DFT results

4H-SiC (P63mc), Mg on Si's site next to P on C's site, 4H polytype, charge +2, spin 3/2, on the quasi-cubic site of C and the quasi-cubic site of Si, about C3v symmetry, nucleus: Si with 4 C at 1.85 to 1.88 Å, 1.85 Å from the atom with the most spin, mean of 6 alike | DD-PBE0 on HSE06 geometries (remark: the isotropic part lacks core polarization) | ²⁹Si isotropic hyperfine coupling constant: 9.26 MHz | ²⁹Si anisotropic HFCC A_aniso (A∥ = A_iso + 2A_aniso): -0.22 MHz